At the r2SCAN meta-GGA level, MgSr2Sb2 [#36] (-0.8% uniaxial strain along [001]) shows a calculated lowest direct band-gap energy E_dir of 1.442 eV.
According to HISS, SrCuO6I [P312] (+1.5% uniaxial strain along [1-100], other dimensions held) (remark: without LO-TO splitting) has a highest phonon wavenumber at q = 0 (without LO–TO splitting) of 771 cm⁻¹.
At the DFT-LDA level, SnAu2Sb [#160] shows a density of states within about 0.2 eV of the Fermi energy of 0.452 states/eV per atom and an average electron speed at the Fermi level of 9.533 10⁵ m/s.
At the vdW-DF3-opt1 level, aluminum orthoarsenate (AlAsO4) [#65] shows a calculated bandgap of 1.6 eV.
According to HSE06 hybrid DFT, AlOsMn [#129] (+1% uniaxial strain along [100]) has a V/N of 12 Å³/atom.
According to MACE-MPA-0 (machine-learned potential), AgNiSrSi2 [#22] has a V/N of 19 Å³/atom.
According to PET-OMAD-S (machine-learned potential), WVNbTi [#216] (-0.75% biaxial strain in the (001) plane) (remark: without LO-TO splitting) has a highest phonon wavenumber at q = 0 (without LO–TO splitting) of 266 cm⁻¹.
According to r2SCAN+D3(BJ)-ATM, Pd5Ti3 [#123] (+1.6% biaxial strain in the (110) plane, other dimensions held) has a calculated bandgap of 0.0 eV.
At the B3PW91 level, B2PSb [#115] (on the lattice of B2PAs) shows a calculated lowest direct band-gap energy E_dir of 1.722 eV.
According to DFT (PBEsol), NbPd2 [Immm] has a calculated bandgap of 0.0 eV.
According to mBEEF, VZrI6 [#162] (remark: not the ground state) has a calculated bandgap of 0.9 eV.
At the DFT (PBEsol) level, L12 TiZn3 [Pm-3m] shows a lattice constant a of 3.856 Å, a calculated density of 7.066 g/cm^3, an average nearest-neighbour interatomic distance of 2.727 Å and an average bond length from Zn to its 12 closest atoms of 2.727 Å. Experiment gives it a = 3.958 Å (L1_2 (AuCu3 type)).
At the PBEsol+D3(BJ) level, dicalcium germanate (Ca2GeO4) [#70] shows a calculated lowest direct band-gap energy E_dir of 3.695 eV.
At the HSE06 hybrid DFT level, Ga2V6C [#71] shows a calculated bandgap of 0.0 eV.
At the HISS+SOC level, TaPd2Al [Cmmm] shows a V/N of 15 Å³/atom.
According to r2SCAN+D3(BJ)+SOC, Ag5Sr [#216] (at 1 GPa) (remark: doubtful) has a density of states within about 0.2 eV of the Fermi energy of 0.483 states/eV per atom.
At the rVV10 level, tetradymite-type Bi2Te2Se (+3% uniaxial strain along [1-100], other dimensions held) shows a lowest zone-centre optic mode frequency (negative when imaginary) of 33.29 cm⁻¹.
At the MACE-MPA-0 (machine-learned potential) level, GaYCO [#166] (on the lattice of YAlCO) shows a lowest zone-centre optic mode frequency (negative when imaginary) of 75.12 cm⁻¹.
According to HSE06 hybrid DFT, Co3KCs2Se6 [#12] has a lattice constant a of 6.424 Å, a lattice constant b of 11.13 Å, a lattice constant c of 7.992 Å, a calculated density of 5.767 g/cm^3, an average nearest-neighbour interatomic distance of 2.677 Å and a β (conventional cell) of 105.6 °.
At the DFT (PBEsol) level, PtNb [#129] shows an electron-phonon resistivity at 300 K of 14 μΩ·cm.
At the vdW-DF-cx level, ordered LiI0.25Cl0.25Br0.5 [#82] shows a S-wave velocity of the polycrystalline material of 1.351 km/s and a Debye temperature derived from elastic moduli of 152.2 K.
At the WC level, NiScLiSi [#216] (+2.4% biaxial strain in the (001) plane) shows a calculated bandgap of 0.6 eV.
At the MACE-MPA-0 (machine-learned potential) level, BiCaBaH [#187] shows a V/N of 30 Å³/atom.
At the HSE06 hybrid DFT level, MnCaSe2O8 [#12] shows a lowest zone-centre optic mode frequency (negative when imaginary) of 70.89 cm⁻¹.